Calculations on the dissociation of adsorbed CH3O into adsorbed HCHO and H on Ru(0001) with rev-vdW-DF2 yield a C–H distance in the transition state, breaking bond of 1.49 Å, a ν_imag of the transition state (magnitude, slab frozen) of 791 cm-1, a Bader charge on the adsorbate in the transition state (net) of -0.51 e and a ZPE correction to E_a,fwd of -0.16 eV.

With rev-vdW-DF2, we obtain for the dissociation of adsorbed CHCCHCHCHO into adsorbed CHCCHCHCO and H on Mo(110) a C–H distance in the transition state, breaking bond of 1.55 Å, a ν_imag of the transition state (magnitude, slab frozen) of 944 cm-1, a Bader charge on the adsorbate in the transition state (net) of -2.29 e and a ZPE correction to E_a,fwd of -0.13 eV.